Simulation summary

compound; system; method; remark; result
amorphous GaZnO_x (Ga/Zn = 1/2); "O atom (neighbours Zn at 1.95 Å (which has 4 O), Zn at 1.98 Å (3 O), Ga at 2.00 Å (4 O), Zn at 2.10 Å (4 O); 2.28 Å from the defect) at an O vacancy (charge 0; the missing O was bonded to 2 Ga and 2 Zn; nearest metals Ga at 1.5 Å, Zn at 1.5 Å, Ga at 1.9 Å, Zn at 2.9 Å and Ga at 3.5 Å)"; LAK with a full core hole on r2SCAN geometries; "such values missed their lab check; a learned potential made the glass"; "defect-induced shift of the same atom's O K-edge onset -0.36 eV; defect-induced shift of the same atom's O K-edge absorption centroid -0.09 eV"
amorphous GaZnO_x (Ga/Zn = 1/1); "O atom (neighbours Ga at 1.86 Å (which has 4 O), Ga at 1.86 Å (5 O), Zn at 2.21 Å (4 O), Zn at 2.27 Å (5 O); 2.61 Å from the defect) at an O vacancy (charge +2; the missing O was bonded to 2 Ga and 1 Zn; nearest metals Zn at 1.5 Å, Ga at 2.1 Å, Ga at 2.9 Å, Zn at 3.1 Å and Ga at 3.3 Å)"; LAK with a full core hole on r2SCAN geometries; "such values missed their lab check; a learned potential made the glass; includes a lasting rearrangement of the glass"; "defect-induced shift of the same atom's O K-edge onset -0.37 eV; defect-induced shift of the same atom's O K-edge absorption centroid -0.31 eV"
amorphous InZnO_x (In/Zn = 1/5); "O atom (of a hydroxyl; neighbours Zn at 2.04 Å (which has 4 O), Zn at 2.13 Å (4 O), Zn at 2.17 Å (5 O); H at 0.975 Å; 0.97 Å from the defect) at interstitial H (charge +1; as a hydroxyl; nearest metals Zn at 2.4 Å, Zn at 2.4 Å, Zn at 2.5 Å, Zn at 2.8 Å and Zn at 2.8 Å)"; r2SCAN with a full core hole; "such values missed their lab check; a learned potential made the glass"; "defect-induced shift of the same atom's O K-edge onset 1.85 eV; defect-induced shift of the same atom's O K-edge absorption centroid 0.57 eV"
amorphous InGaO_x (In/Ga = 3/1); "O atom (of a hydroxyl; neighbours In at 2.29 Å (which has 6 O), In at 2.40 Å (6 O), In at 2.44 Å (6 O); H at 0.981 Å; 0.98 Å from the defect) at interstitial H (charge +1; as a hydroxyl; nearest metals In at 2.5 Å, In at 2.7 Å, In at 2.9 Å, In at 3.2 Å and In at 3.3 Å)"; r2SCAN with a full core hole; "such values missed their lab check; a learned potential made the glass"; "defect-induced shift of the same atom's O K-edge onset 1.82 eV; defect-induced shift of the same atom's O K-edge absorption centroid 1.25 eV"
amorphous Ga-Zn oxide (Ga:Zn = 2:1); "O atom (of a hydroxyl; neighbours Ga at 1.90 Å (which has 4 O), Zn at 2.11 Å (5 O), Zn at 2.14 Å (5 O); H at 1.000 Å; 1.0 Å from the defect) at interstitial H (charge +1; as a hydroxyl; nearest metals Ga at 2.3 Å, Zn at 2.4 Å, Ga at 2.5 Å, Ga at 2.5 Å and Zn at 2.6 Å)"; LAK with a full core hole on r2SCAN geometries; "such values missed their lab check; a learned potential made the glass"; "defect-induced shift of the same atom's O K-edge onset 1.92 eV; defect-induced shift of the same atom's O K-edge absorption centroid 0.66 eV"
amorphous InZnO_x (In/Zn = 2/1); hydroxyl's O at interstitial H (charge +1); LAK with a full core hole on r2SCAN geometries; "such values missed their lab check; a learned potential made the glass; some sites aren't minima in HSE06; some sites include a lasting rearrangement of the glass"; "O K-edge onset shift relative to the same atom without the defect, averaged over 32 sites 1.93 eV; minimum signed shift among 32 sites of the O K-edge NEXAFS onset from that of the same atom in the defect-free cell 0.86 eV; highest value over 32 sites of the oxygen K-edge X-ray absorption onset shift, referenced to the same atom without the defect 2.45 eV; standard deviation (1σ) of the O K-edge absorption onset shift over 32 sites 0.34 eV; edge-onset shift of the O K-edge X-ray absorption, same atom with versus without the defect, mean over 5 sites bonded to 2 In 1.82 eV; mean shift of the O K-edge absorption onset for the 10 sites coordinated by 2 In and 1 Zn, relative to the same atom in the defect-free structure 2.00 eV"